First-principles data

Q: What does r2SCAN give for an isolated sheet of ScGe$_2$SbS$_5$ in P3m1, #156 (1-layer-thick film) (remark: doubtful: it includes the strain energy of another functional's geometry)?
A: The enthalpy of formation is -0.73 eV atom⁻¹.